HSE06 with independent particles predicts that tetragonal SnCa2S4 [P-4] (wavelength: 589) has an absorption coefficient at 589 nm on HSE06's bands of 0 per μm, an electronic permittivity by independent particles on HSE06's bands of 4.43 and a Abbe number on HSE06's bands of 16.4.